First-principles data

Calculations on the Tc_{Ti} defect in rutile titanium(IV) oxide (P4₂/mnm) (charge -2, spin 3/2, about Cs symmetry, nucleus: Ti with 6 O at 2.00 to 2.03 Å, 3.58 Å from the atom with the most spin) with HSE (remark: hardly checked against measurements for such a metal; this charge is never the stable one; much of the isotropic part may be the PAW potential's error; the orbital term is left out, and may be large) yield a ⁴⁷Ti Fermi contact term a_iso of 9.29 MHz.
With DD-PBE0 on HSE06 geometries, we obtain for the Tc_{Ti} defect in antiferrodistortive strontium titanium trioxide (charge -1, spin 1, about C2h symmetry, nucleus: Ti with 6 O at 1.87 to 2.00 Å, 3.88 Å from the atom with the most spin, mean of 2 alike) (remark: hardly checked against measurements for such a metal; some of the distortion may be the host's own) a ⁴⁷Ti Fermi contact term a_iso of -0.32 MHz and an axial component of the ⁴⁷Ti hyperfine tensor, (A∥ − a_iso)/2 of -0.54 MHz.
With PBEsol on HSE06 geometries, we obtain for the Ti_{Mg}–Sc_{Mg} pair in rock-salt magnesium monoxide (charge +1, spin 1, about C2v symmetry, nucleus: Ti with 6 O at 2.13 to 2.16 Å, part of the defect and with the most spin) (remark: transition-metal guests' couplings missed their lab check; much of the isotropic part may be the PAW potential's error; the orbital term is left out, and may be large) a ⁴⁷Ti Fermi contact term a_iso of 26.4 MHz.
With HSE, we obtain for the V_{O}–Ti_{Hf} pair in zircon-type hafnium(IV) silicate (charge -1, spin 1/2, about Cs symmetry, nucleus: Ti with 7 O at 2.11 to 2.27 Å, part of the defect and with the most spin) (remark: transition-metal guests' couplings missed their lab check; much of the isotropic part may be the PAW potential's error; the orbital term is left out, and may be large) a ⁴⁷Ti Fermi contact term a_iso of 46.9 MHz.